Simulation summary

According to AMSET without the carriers' screening of phonons (r2SCAN's bands fitted to HSE06's, with spin-orbit coupling), the cadmium zinc antimonide CdZnSb₄ (P4₁, no. 76) (temperature: 600, bands: hse06, carriers: electrons, doping: 19) has an intrinsic electron–polar-phonon scattering rate at 600 K of 13.5 per ps and a Seebeck coefficient calculated with AMSET at 600 K and an electron concentration of 10¹⁹ cm⁻³ of -326 uV/K.
According to AMSET without the carriers' screening of phonons (r2SCAN's bands fitted to HSE06's, with spin-orbit coupling), the magnesium cadmium antimonide Mg₃CdSb₈ (C222, no. 21) (temperature: 600, bands: hse06, carriers: electrons, doping: 19) has an intrinsic electron–polar-phonon scattering rate at 600 K of 40.1 per ps and a Seebeck coefficient calculated with AMSET at 600 K and an electron concentration of 10¹⁹ cm⁻³ of -340 uV/K.
At the AMSET without the carriers' screening of phonons (r2SCAN's bands fitted to HSE06's, with spin-orbit coupling) level, CdAsP (I212121) (temperature: 600, bands: hse06, carriers: electrons, doping: 19) shows an intrinsic electron–polar-phonon scattering rate at 600 K of 77.5 per ps and a Seebeck coefficient calculated with AMSET at 600 K and an electron concentration of 10¹⁹ cm⁻³ of -292 uV/K.